| Crystal | Symmetry | System | Functional | Remark | Result |
|---|---|---|---|---|---|
| BeZn4S5(11-20) | R3m | thickness t = 7.4 Å | DFT-HSE06 | - | electron affinity (EA) 3.00 eV |
| Pb2AuI7 | P-1 | neutral Pb vacancy, 30-atom cell | PBE0 | - | calculated E_LUMO − E_HOMO 2.154 eV |
| SrAg2Zn(11-20) | R3m | thickness t = 9.1 Å | MS-B86bl | doubtful: it includes the strain energy of another functional's geometry | surface formation energy 0.69 J/m² |
| Pb5STe3Se | Imm2 | - | DFT-r2SCAN | doubtful: the cell and its end members may not have kept one structure | mixing enthalpy with respect to Immm Pb5SSe4 and Immm Pb5STe4 13.69 meV/atom |